| compound | symmetry | system | functional | remark | result | experiment |
|---|---|---|---|---|---|---|
| RhSb3Se6S2 | C2/m | - | rMS-RPBEl | - | density of states within about 0.4 eV of the Fermi level 0.379 states/eV per atom | - |
| Li2O | P42/mnm | (101) surface, 10.0 Å film | rigid-ion Morse (force field) | - | surface energy 0.74 J/m² | - |
| YPdGe₂(010) | P2₁/m, no. 11 | 8.5-Å-thick slab | HSE06 | doubtful: it includes the strain energy of another functional's geometry | surface energy 0.92 J/m² | - |
| MnPd₂Ga(100) | I4/mmm, no. 139 | 4.0-Å-thick slab | PBEsol | - | work function 4.42 eV | - |
| Rh4CuNi3Al4 | Amm2 | - | r2SCAN | - | formation energy -0.28 eV per atom | - |
| TlCdCrCl₆(11-20) | P312, no. 149 | 9.7-Å-thick slab | optB88-vdW | - | computed band gap 0.94 eV | - |
| Hf₃Zr₂N₄ | C2/m, no. 12 | C at the N position (C_N) (next to 5 Hf and 1 Zr), dopant: C, 25% | r2SCAN | - | density of states within about 0.4 eV of the Fermi level 0.353 states/eV per atom | - |
| alpha-B | R-3m | - | PBE0 | - | computed widest gap near the Fermi level 2.729 eV; computed gap between filled and empty levels 2.729 eV | B (phase not stated): band gap 1.5 eV (approximate) |